Calculated properties

At the DFT (r2SCAN) level, Te replacing Ge or Si at the interface between Ge and the Si(110) substrate (1.59×10¹⁴ per cm²) shows a segregation energy (from the interior of Si) of -0.13 eV, a segregation energy (from the interior of Ge) of 0.04 eV and a partition energy (inside Ge less inside Si) of -0.17 eV.

According to hybrid DFT (HSE06), As-terminated GaAs(001) contacted by Al(001), with hydrogen in an interstitial site at the interface (1.56×10¹⁴ per cm²) (remark: an idealized interface; the same calculation in r2SCAN failed its lab check on Si and Ge) has a segregation energy (from the interior of GaAs) of -1.88 eV, a segregation energy (from the interior of Al) of -0.62 eV, a partition energy (inside Al less inside GaAs) of -1.26 eV and a shift of the electron barrier (doped less clean) of 0.01 eV.

According to hybrid DFT (HSE06), Al substituting for Si at the TiN(111)/Si(111) interface (1.95×10¹⁴ per cm²) (remark: the reference site may not be converged; a lone dopant may differ; an idealized interface; the same calculation in r2SCAN failed its lab check) has a segregation energy (from the interior of Si) of -1.36 eV.

At the DFT (r2SCAN) level, In_Ge at the GaAs/Ge(001) heterointerface (1.55×10¹⁴ per cm²) shows a segregation energy (from the interior of Ge) of -0.69 eV.

At the DFT (r2SCAN) level, Sn in place of Si at the interface of β-Si3N4 on Si(111) (1.95×10¹⁴ per cm²) (remark: a nearly equal site gives another shift; an idealized interface; this method failed its lab check) shows a segregation energy (from the interior of Si) of -0.43 eV, a segregation energy (from the interior of β-Si3N4) of -3.76 eV, a partition energy (inside β-Si3N4 less inside Si) of 3.34 eV and a potential step from the dopant (rise of Si3N4's bands against Si's) of 0.00 eV.

According to DFT (r2SCAN), Se in place of As at the interface of TiN(001) on In0.5Ga0.5As(001) (1.44×10¹⁴ per cm²) (remark: the reference site may not be converged; an idealized interface; this method failed its lab check on Si and Ge) has a segregation energy (from the interior of In0.5Ga0.5As) of -1.16 eV.

At the hybrid DFT (HSE06) level, substitutional Sn on the Al, Ga or In site at the In0.5Al0.5P/In0.5Ga0.5P(001) heterointerface (1.55×10¹⁴ per cm²) shows a segregation energy (from the interior of In0.5Ga0.5P) of 0.02 eV, a segregation energy (from the interior of In0.5Al0.5P) of 0.00 eV and a partition energy (inside In0.5Al0.5P less inside In0.5Ga0.5P) of 0.02 eV.

At the DFT (r2SCAN) level, Pt/GaN junction, Pt(311) on GaN(10-10), with Ge_Ga at the interface (0.67×10¹⁴ per cm²) (remark: the reference site may not be converged; an idealized interface; this method failed its lab check on Si and Ge) shows a segregation energy (from the interior of GaN) of -0.98 eV.

At the DFT (r2SCAN) level, substitutional Sn on the Si site at the NiSi(101)/Si(111) interface (0.97×10¹⁴ per cm²) (remark: an idealized interface; this method failed its lab check) shows a segregation energy (from the interior of Si) of -0.49 eV, a segregation energy (from the interior of NiSi) of -1.10 eV and a shift of the electron barrier (doped less clean) of -0.02 eV.

At the DFT (r2SCAN) level, Si substituting for Ga at the Pt(110)/β-Ga2O3(100) interface (0.94×10¹⁴ per cm²) (remark: an idealized interface; this method failed its lab check on Si and Ge) shows a segregation energy (from the interior of β-Ga2O3) of -0.69 eV and a shift of the electron barrier (doped less clean) of -0.28 eV.

According to DFT (r2SCAN), Al- or Ga-site Sn at the Al0.5Ga0.5As-on-GaAs(001) interface (1.56×10¹⁴ per cm²) has a segregation energy (from the interior of GaAs) of -0.06 eV, a segregation energy (from the interior of Al0.5Ga0.5As) of 0.03 eV and a partition energy (inside Al0.5Ga0.5As less inside GaAs) of -0.09 eV.

According to hybrid DFT (HSE06), Bi_Ge at the GaAs/Ge(001) heterointerface (1.55×10¹⁴ per cm²) has a segregation energy (from the interior of Ge) of -0.06 eV.

According to DFT (r2SCAN), Au(001)/InP(001) contact with Pt substituted for Au at the interface (1.43×10¹⁴ per cm²) (remark: an idealized interface; this method failed its lab check on Si and Ge) has a segregation energy (from the interior of Au) of -0.19 eV and a shift of the electron barrier (doped less clean) of 0.05 eV.

According to hybrid DFT (HSE06), Pd(001)/GaAs(001) interface with Se on the As site (1.56×10¹⁴ per cm²) (remark: the reference site may not be converged; a lone dopant may differ; an idealized interface; the same calculation in r2SCAN failed its lab check on Si and Ge) has a segregation energy (from the interior of GaAs) of -1.13 eV.

At the hybrid DFT (HSE06) level, P in place of As at the interface of Al0.25Ga0.75As on GaAs(001) (1.56×10¹⁴ per cm²) shows a segregation energy (from the interior of GaAs) of -0.03 eV, a segregation energy (from the interior of Al0.25Ga0.75As) of 0.00 eV, a partition energy (inside Al0.25Ga0.75As less inside GaAs) of -0.03 eV and a shift of the band offsets (Al0.25Ga0.75As less GaAs) of 0.00 eV.

According to hybrid DFT (HSE06), Al- or Ga-site Be at the Al0.25Ga0.75As-on-GaAs(001) interface (1.56×10¹⁴ per cm²) has a segregation energy (from the interior of GaAs) of 0.03 eV, a segregation energy (from the interior of Al0.25Ga0.75As) of -0.04 eV and a partition energy (inside Al0.25Ga0.75As less inside GaAs) of 0.06 eV.